Computed values

Compound, Theory, Result
"As substituting for Ge in plane 3 (site 2, 3 Ge and 1 Si neighbors) at the a-Ni0.50(Si,Ge)0.50/Si0.5Ge0.5 interface, sample 3", r2SCAN meta-GGA, extra volume due to the impurity atom 0.577 Å³; energy remaining after the dopant is removed 0.00058 eV; abs(ΔV) remaining after removal of the dopant 0.059 Å³
Cu Σ9(221) GB doped interstitially with O at site 2 (cell enlarged by a factor of 2), "r²SCAN (CP2K, on a learned potential's structure, mesh ang: 28, transmission mesh ang: 130)", specific resistance AR 0.542 fΩ m²
"S hop across Si-O-Si unit no. 1 (114°), along Si(IV)-N-Si(IV) formed by N-for-O substitution, in SiO2 glass (model B, strain -2.1%)", "r²SCAN (VASP, on a learned potential's structure, repeats: 2x2x1)", Em 0.58 eV
the insertion of Al(CH3) into ClH2Si-Cl, CCSD(T) at the basis limit, dissociation energy of the complex back to reactants 8.25 kJ mol⁻¹; insertion barrier ΔE‡ 26.29 kJ mol⁻¹; reaction energy E_rxn -180.31 kJ mol⁻¹
"In substituting for Si in atomic plane 2 of the interface between amorphous Ti0.50(Si,Ge)0.50 and Si0.5Ge0.5 (site 2, coordinated by 2 Ge and 2 Si, sample 3)", r2SCAN meta-GGA, extra volume due to the impurity atom -1.81 Å³; energy remaining after the dopant is removed 0.0013 eV; abs(ΔV) remaining after removal of the dopant 0.39 Å³
"Sb for Si in plane 4 (site 3, with 4 Si as neighbours) at a contact of amorphous Ti0.50Si0.50 on Si, sample 7", "r²SCAN (VASP, relaxed)", impurity segregation energy from the bulk -0.41 eV; change in electron Schottky barrier height -0.541 eV; extra volume due to the impurity atom 7.34 Å³
O on Zr(0001) under -2% strain, the mean of r²SCAN and BEEF-vdW, oxygen adsorption energy (θ = 1/4 ML) -5.91 eV; adsorption energy of oxygen on increasing the coverage from 1/4 to 1/2 ML -5.75 eV; differential Ead of O (θ from 1/2 to 1 ML) -5.07 eV; ΔE for exchanging the top two layers in the presence of oxygen 0.00 eV atom⁻¹
O on Ir(111) under +2% strain, "HSE06 (our DFT code, free layers: 2, k points: 12, layers: 6)", oxygen adsorption energy (θ = 1/4 ML) -1.75 eV; ΔΦ at 1/4 ML 0.25 eV